Calculated properties

HISS gives In_Hf defect near the interface between amorphous HfO2 and the amorphous InGaZnO4 beneath it (5.7 Å from interface 1 in a-HfO2, coordinated by 7 O) (remark: one site in one model; a metastable level in HSE06; involves a charge at which the stack's own anions bond to each other; not converged with the cell's size; the same calculation in HSE06 missed its lab check) a (+1/0) charge transition level above the VBM of amorphous InGaZnO4 of 3.01 eV.
PBEsol ΔSCF on HSE06 geometries gives an O atom (bonded to 1 Al at 1.79 Å, 1 Ga at 1.80 Å and 1 In at 2.23 Å; 2.4 Å from the defect's centre; 0.4 Å into the amorphous InGaZnO4 from the interface) at an O vacancy (charge +2; 0.2 Å into the amorphous InGaZnO4 from the interface) in a stack of Al2O3 on InGaZnO4 (both amorphous) (remark: atoms' shifts narrowly missed their lab check; one small model of the interface; includes a wider rearrangement of the stack) a core-hole screening contribution to the O 1s shift with respect to the same atom in the absence of the defect of 0.18 eV.